SevenNet-l3i5 (machine-learned potential) gives a neutral S vacancy (next to 4 Zn) in MgHgZn3S5 (Cm) (30-atom cell, from the pure elements) a defect formation enthalpy ΔH_f of 3.73 eV.

r2SCAN+D3(BJ) predicts that a neutral S vacancy (site 1 of 4) in W3MoS4Te4 (Pm) (24-atom cell, from the pure elements) has a defect formation enthalpy ΔH_f of 2.43 eV.

LAK gives a neutral N interstitial in Hf3Ti3N4 (R32) (40 atoms per supercell, pure elements as reference) (remark: doubtful: it includes the strain energy of another functional's geometry) a defect formation enthalpy ΔH_f of -2.90 eV.

PET-OMat-S (machine-learned potential) predicts that a neutral Se-site vacancy in Sn3Se2Te (P-3m1) (24 atoms per supercell, pure elements as reference) has a defect formation enthalpy ΔH_f of 1.95 eV.

MACE-MPA-0 (machine-learned potential) predicts that a neutral S-site vacancy in NbMoSSe3 (P3m1) (24 atoms per supercell, pure elements as reference) (remark: doubtful: it includes the strain energy of another functional's geometry) has a defect formation enthalpy ΔH_f of 2.74 eV.

SevenNet-0 (machine-learned potential) predicts that neutral As on the Al site in AlAs (supercell of 32 atoms, under arsenic-rich conditions) has a defect formation enthalpy ΔH_f of 0.68 eV.

PET-MAD-S 1.6 (machine-learned potential) predicts that a neutral Mg-site vacancy in half-Heusler MgPtSb (F-43m) (24 atoms per supercell, pure elements as reference) has a defect formation enthalpy ΔH_f of 2.59 eV.

PBE gives a neutral C-site vacancy in Ti2CN (R-3m) (28 atoms per supercell, pure elements as reference) (remark: doubtful: it includes the strain energy of another functional's geometry) a defect formation enthalpy ΔH_f of 0.74 eV.